compound & space group & case & theory & unit-cell parameter a [Å] & length of lattice vector b [Å] & c [Å] & volumetric mass density [g cm⁻³] & average nearest-neighbour interatomic distance [Å] & average of the 3 shortest interatomic distances from the S site [Å] \\
\hline
PtNb2S6 & C2/m & at 2 GPa & r²SCAN+rVV10 & 11.53 & 3.258 & 9.788 & 5.698 & 2.394 & 2.461 \\